Simulation summary

wurtzite GaN with Sr on 25% of the cation sites and Zr on 25% of the cation sites, stress-free, one quasi-random Ga24Sr12Zr12N48 cell, single domain / PBEsol (remark: not checked against measurements) / e33: 1.90 C m⁻² / e31: -0.32 C m⁻² / e15: -0.32 C m⁻² / clamped-film piezoelectric coefficient e31,f: -1.46 C m⁻²
polar Pca2₁ phase of Hf0.5Zr0.5O2 with 25 cat.% Ti, no applied stress, random alloy modelled by one Hf12Zr12Ti8O64 SQS, single-domain, axis convention: 1 the longest axis, 3 parallel to P on the fluorite-referenced branch / PBEsol (remark: not checked against measurements) / e33: -2.16 C m⁻² / e31: -4.10 C m⁻² / e32: -2.75 C m⁻² / e15: -0.92 C m⁻² / e24: 0.88 C m⁻²
Pca2₁ Hf0.5Zr0.5O2 with an uncompensated oxygen-vacancy concentration of 4.69% of the O sublattice, no applied stress, random alloy modelled by one Hf16Zr16O61 SQS, single-domain, axis convention: 1 the longest axis, 3 parallel to P on the fluorite-referenced branch / r2SCAN (remark: not checked against measurements) / e33: -1.82 C m⁻² / e31: -1.52 C m⁻² / e32: -1.53 C m⁻² / e15: -0.23 C m⁻² / e24: 0.67 C m⁻²
polar orthorhombic (Pca21) Hf0.5Zr0.5O2 with Gd on 12.5% of the cation sites and Nb on 12.5% of the cation sites, stress-free, one quasi-random Hf12Zr12Gd4Nb4O64 cell, single domain, axis 1 the long one and 3 along the polarization as counted from fluorite / PBEsol (remark: not checked against measurements) / e33: -1.85 C m⁻² / e31: -2.14 C m⁻² / e32: -1.89 C m⁻² / e15: -0.32 C m⁻² / e24: 0.85 C m⁻²
polar orthorhombic (Pca21) ZrO2 with Fe on 12.5% of the cation sites and compensating vacancies on 3.12% of the O sites, stress-free, one quasi-random Zr28Fe4O62 cell, single domain, axis 1 the long one and 3 along the polarization as counted from fluorite / LDA (remark: not checked against measurements; the gap is narrow, which makes responses unsure) / e33: -1.86 C m⁻² / e31: -1.13 C m⁻² / e32: -2.33 C m⁻² / e15: -0.06 C m⁻² / e24: 0.85 C m⁻²
La-doped polar orthorhombic (Pca2_1) ZrO2 with La on 6.25% of cation sites, compensating vacancies on 1.56% and uncompensated vacancies on 1.56% of the O sites, no applied stress, random alloy modelled by one Zr30La2O62 SQS, single-domain, axis convention: 1 the longest axis, 3 parallel to P on the fluorite-referenced branch / r²SCAN+rVV10 (remark: not checked against measurements; the gap is narrow, which makes responses unsure) / e33: -1.80 C m⁻² / e31: -1.59 C m⁻² / e32: -2.00 C m⁻² / e15: -0.27 C m⁻² / e24: 0.66 C m⁻²
polar orthorhombic (Pca21) ZrO2 with Ce on 6.25% of the cation sites, with the dopants filling adjacent cation planes in turn, normal to the polar phase's c axis, stress-free, Zr30Ce2O64 cell, single domain, axis 1 the long one and 3 along the polarization as counted from fluorite / HSE06 (remark: not checked against measurements) / e33: -1.50 C m⁻² / e31: -2.02 C m⁻² / e32: -1.87 C m⁻² / e15: -0.30 C m⁻² / e24: 0.65 C m⁻²
AlN (wurtzite), Zn content 37.5% and Mo content 12.5% of cation sites, σ = 0, monodomain, single SQS configuration, Al24Zn18Mo6N48 / HSE06 (remark: not checked against measurements; the gap is narrow, which makes responses unsure; only r2SCAN+rVV10 found the lowest electronic state; an electronic state is unsure) / e33: 2.00 C m⁻² / e31: -0.14 C m⁻² / e15: -0.16 C m⁻² / clamped-film piezoelectric coefficient e31,f: -0.94 C m⁻²
wurtzite-type GaN with Sc substituting 25% of the cations in c-axis-oriented columns, single-domain configuration, supercell of Ga36Sc12N48, σij = 0 for all components / HSE06 (remark: not checked against measurements) / e33: 1.35 C m⁻² / e31: -0.47 C m⁻² / e15: -0.27 C m⁻² / clamped-film piezoelectric coefficient e31,f: -1.01 C m⁻²
wurtzite AlN with Mg on 4.17% of the cation sites and Ge on 4.17% of the cation sites, stress-free, one quasi-random Al44Mg2Ge2N48 cell, single domain / r2SCAN (remark: not checked against measurements) / e33: 1.44 C m⁻² / e31: -0.57 C m⁻² / e15: -0.31 C m⁻² / clamped-film piezoelectric coefficient e31,f: -0.96 C m⁻²
wurtzite Al0.67Sc0.33N with Ca on 8.33% of the cation sites and O on 8.33% of the anion sites, stress-free, one quasi-random Al28Sc16Ca4N44O4 cell, single domain / HSE06 (remark: not checked against measurements) / e33: 2.39 C m⁻² / e31: -0.71 C m⁻² / e15: -0.30 C m⁻² / clamped-film piezoelectric coefficient e31,f: -2.26 C m⁻²
vacancy-compensated Mg-doped Pca2₁ HfO2, Mg on 6.25% of cation sites and vacancies on 3.12% of O sites, no applied stress, random alloy modelled by one Hf30Mg2O62 SQS, single-domain, axis convention: 1 the longest axis, 3 parallel to P on the fluorite-referenced branch / LDA (remark: not checked against measurements) / e33: -0.93 C m⁻² / e31: -0.57 C m⁻² / e32: -1.02 C m⁻² / e15: 0.05 C m⁻² / e24: 0.72 C m⁻²
w-ZnO:Mg with Mg at 25% of cation sites, located in every other (0001) cation plane, single-domain configuration, supercell of Zn36Mg12O48, σij = 0 for all components / PBEsol (remark: not checked against measurements) / e33: 1.34 C m⁻² / e31: -0.62 C m⁻² / e15: -0.48 C m⁻² / clamped-film piezoelectric coefficient e31,f: -1.33 C m⁻²
wurtzite ZnO with 41.7% Be on the cation sublattice, σ = 0, monodomain, single SQS configuration, Zn28Be20O48 / HSE06 (remark: not checked against measurements) / e33: 0.57 C m⁻² / e31: -0.45 C m⁻² / e15: -0.21 C m⁻² / clamped-film piezoelectric coefficient e31,f: -0.69 C m⁻²
wurtzite AlN with 41.7% Gd on the cation sublattice, σ = 0, monodomain, single SQS configuration, Al28Gd20N48 / PBEsol (remark: not checked against measurements) / e33: 1.98 C m⁻² / e31: -0.71 C m⁻² / e15: -0.43 C m⁻² / clamped-film piezoelectric coefficient e31,f: -1.89 C m⁻²
vacancy-compensated Al-doped Pca2₁ Hf0.5Zr0.5O2, Al on 6.25% of cation sites and vacancies on 1.56% of O sites, (001) thin film under +1% epitaxial strain, equal biaxial, one Hf15Zr15Al2O63 SQS supercell, single-domain, Cartesian 1 along the longest lattice vector of the polar cell, 3 along +P with fluorite as the zero of polarization / LDA (remark: not checked against measurements) / e33: -1.80 C m⁻² / e31: -1.76 C m⁻² / e32: -1.69 C m⁻² / e15: -0.37 C m⁻² / e24: 0.93 C m⁻²